Formula, Space group, System, Functional, Remark, Result, experiment
B2 VRu, -, +2% biaxial strain parallel to (110), HSE06 hybrid DFT, -, density of states within about 0.2 eV of the Fermi energy 1.122 states/eV per atom; ⟨vF⟩ 4.136 10⁵ m/s; strain energy per atom 6.831 meV per atom; average in-plane stress (σxx + σyy)/2 (tensile > 0) 5.281 GPa, -
Ti2PdAl3, R-3m, fixed Zr2PdAl3 cell, PBEsol+SOC, -, density of states within about 0.2 eV of the Fermi energy 0.849 states/eV per atom; highest spin magnetic moment among all atomic sites 0.668 Bohr magnetons; largest absolute orbital contribution to an atom's magnetic moment 0.005 Bohr magnetons, -
τ-MnAl, -, "-2.4% biaxial strain in (110), no Poisson relaxation", r2SCAN meta-GGA, -, density of states within about 0.2 eV of the Fermi energy 0.476 states/eV per atom; ⟨vF⟩ 5.570 10⁵ m/s; spin polarisation in the vicinity of the Fermi level -42.71 %; highest spin magnetic moment among all atomic sites 2.739 Bohr magnetons; strain energy per atom 13.44 meV per atom; average in-plane stress (σxx + σyy)/2 (tensile > 0) -6.941 GPa, "unstrained MnAl (τ, P4/mmm): ordered moment 1.94 μB (for Mn)"
Sr2PdCu, R3m, -2% biaxial strain in the (11-20) plane, r2SCAN meta-GGA, -, density of states within about 0.2 eV of the Fermi energy 0.642 states/eV per atom; ⟨vF⟩ 4.873 10⁵ m/s; strain energy per atom 4.007 meV per atom; average in-plane stress (σxx + σyy)/2 (tensile > 0) -0.984 GPa, -
beta-ZrSi, Cmcm, +3% biaxial strain in the (010) plane, OFR2, -, density of states within about 0.2 eV of the Fermi energy 0.336 states/eV per atom; strain energy per atom 29.70 meV per atom; average in-plane stress (σxx + σyy)/2 (tensile > 0) 8.584 GPa, -
Cu3Si2, R-3m, +2.25% [0001]/[1-100] shear strain, HSE06 hybrid DFT, -, density of states within about 0.2 eV of the Fermi energy 0.237 states/eV per atom; strain energy per atom 0.984 meV per atom; shear component of the stress tensor 1.125 GPa, -
HfZrCSe, R3m, fixed HfZrCS cell, WC, -, density of states within about 0.2 eV of the Fermi energy 0.097 states/eV per atom, -
NbCu2, Immm, fixed NbPd2 cell, DFT-LDA, -, density of states within about 0.2 eV of the Fermi energy 0.776 states/eV per atom; ⟨vF⟩ 3.424 10⁵ m/s, -
GeSi5C2, Amm2, -, DFT (PBEsol), -, density of states within about 0.2 eV of the Fermi energy 0.146 states/eV per atom, -
BaTiAs2, P63/mmc, -, HSE06 hybrid DFT, -, density of states within about 0.2 eV of the Fermi energy 0.173 states/eV per atom, -
WRu, Cmmm, fixed TaRu cell, HSE06 hybrid DFT, -, density of states within about 0.2 eV of the Fermi energy 0.272 states/eV per atom; ⟨vF⟩ 5.749 10⁵ m/s, -
LaTiPt2Ge2, P-3m1, fixed LaScPt2Ge2 cell, r2SCAN meta-GGA, -, density of states within about 0.2 eV of the Fermi energy 0.643 states/eV per atom; direction-averaged Drude plasma frequency 3.241 eV; ωp (basal plane) 3.112 eV; free-carrier plasma energy in the c direction 3.486 eV; orientation-averaged ρλ product 19.79 10⁻¹⁶ Ω m²; ab-plane ρ × λ 21.95 10⁻¹⁶ Ω m², -
VWRh6, P4/mmm, -, r2SCAN meta-GGA, -, density of states within about 0.2 eV of the Fermi energy 0.626 states/eV per atom, -
Sr2Rh3Zn, R-3m, fixed La2Rh3Zn cell, AM05+SOC, -, density of states within about 0.2 eV of the Fermi energy 0.778 states/eV per atom, -
Pt5AlSn, P4/mmm, -, optB88-vdW, -, density of states within about 0.2 eV of the Fermi energy 0.477 states/eV per atom, -
Nb2W3Mo4, P-3m1, +1% biaxial strain in the (0001) plane, optB88-vdW, -, density of states within about 0.2 eV of the Fermi energy 0.542 states/eV per atom, -
VMn2, I4/mmm, -, HSE12+SOC, -, density of states within about 0.2 eV of the Fermi energy 0.517 states/eV per atom; ⟨vF⟩ 4.608 10⁵ m/s, -
Fe7Co, R-3m, -, rSCAN, -, density of states within about 0.2 eV of the Fermi energy 0.613 states/eV per atom; spin polarisation in the vicinity of the Fermi level -59.18 %; highest spin magnetic moment among all atomic sites 2.803 Bohr magnetons, -
Nb3TaMo4, P4/mmm, -, LDA (VWN), -, density of states within about 0.2 eV of the Fermi energy 0.590 states/eV per atom, -
Mg2In, I4/mmm, -, DFT (PBEsol), doubtful, density of states within about 0.2 eV of the Fermi energy 0.379 states/eV per atom, -
TaW2Mo, Immm, external pressure of 8 GPa, r²SCAN+D3(BJ)-ATM+SOC, -, density of states within about 0.2 eV of the Fermi energy 0.357 states/eV per atom; ⟨vF⟩ 7.799 10⁵ m/s, -
Mg2AuIn, Fm-3m, -, HSEsol+SOC, -, density of states within about 0.2 eV of the Fermi energy 0.270 states/eV per atom, -
infinite-layer CaCuO2, -, -, r2SCAN meta-GGA, -, density of states within about 0.2 eV of the Fermi energy 0.172 states/eV per atom; ⟨vF⟩ 6.819 10⁵ m/s, -
SrAu2Al3, P6/mmm, -, AM05, -, density of states within about 0.2 eV of the Fermi energy 0.336 states/eV per atom, -